Task: estimate the PBEsol result for cubic InCa₃O (space group #221) (remark: doubtful: two programs disagree under PBEsol).
Answer: bulk resistivity at room temperature 58.4 μΩ·cm

Task: estimate the r²SCAN+D3(BJ) result for orthorhombic ZnSiN₂ (+1% biaxial strain in the (001) plane).
Answer: average volume per atom 10.3 A^3/atom

Task: estimate the vdW-DF3-opt2 result for orthorhombic Cd₃S₂Se (space group #71).
Answer: D(E) averaged from about 0.2 eV below to about 0.2 eV above EF 0.200 states/eV per atom

Task: estimate the r2SCAN result for BaMg2Zn (space group R3m).
Answer: average volume per atom 31.4 A^3/atom

Q: What does HSE06 give for tetragonal AlInCu₂S₄ (space group #121) (-4.5% uniaxial strain along [001]) (remark: without LO-TO splitting)?
A: The highest phonon wavenumber at q = 0 (without LO–TO splitting) is 450 cm⁻¹.

Q: What does OFR2 give for orthorhombic NbTi₃ (space group #38)?
A: The heat of formation is 0.06 eV/atom.

Task: estimate the PET-OMat-S (machine-learned potential) result for monoclinic InWO₄ (space group #12) (remark: doubtful: it relaxed to a cell whose proportions differ from the given one's by over 8%).
Answer: bulk elastic modulus 182 GPa

Q: What does r2SCAN give for V5Ga (space group Cmmm) (on the lattice of V5Si) (remark: without LO-TO splitting)?
A: The highest phonon wavenumber at q = 0 (without LO–TO splitting) is 347 cm⁻¹.

Task: estimate the HISS result for Cd4TaNbN6 (space group C2).
Answer: θD^el 311.4 K

Task: estimate the r2SCAN result for monoclinic SnMgPb₂Se₄ (space group #10) (+2.25% uniaxial strain along [010]) (remark: doubtful: the gap is so narrow that the bands may be crossed or inverted).
Answer: calculated minimum direct band gap 0.086 eV

Task: estimate the PBEsol+SOC result for cubic AlCo₄Si₃ (space group #229) (remark: doubtful: it includes the strain energy of another functional's geometry).
Answer: ΔH_mix relative to CoSi (Pm3̄m) and CoAl (Pm3̄m) -41.10 meV/atom

Task: estimate the LDA result for trigonal GaIn₂Sb₃ (space group #156).
Answer: average volume per atom 31.8 A^3/atom

Task: estimate the r2SCAN result for Ta2PtAl3 (space group R-3m) (on the lattice of Ta2CoAl3).
Answer: mean nearest-neighbour distance 2.583 Å and average Pt-site bond length (6 nearest neighbors) 2.448 Å

Q: What does MACE-MPA-0 (machine-learned potential) give for orthorhombic MoCr₃W₂ (space group #38)?
A: The average volume per atom is 14.0 A^3/atom.

Task: estimate the r2SCAN result for orthorhombic Fe₄Y₂Si₃Ge (space group #38) (remark: without LO-TO splitting).
Answer: highest phonon wavenumber at q = 0 (without LO–TO splitting) 434 cm⁻¹

Task: estimate the r2SCAN result for tetragonal MnCo₃Fe₂ (space group #99).
Answer: crystallographic density Dx 8.073 g/cc, mean nearest-neighbour distance 2.484 Å, length of lattice vector a 2.520 Å, lattice parameter c 11.12 Å and average Mn-site bond length (12 nearest neighbors) 2.617 Å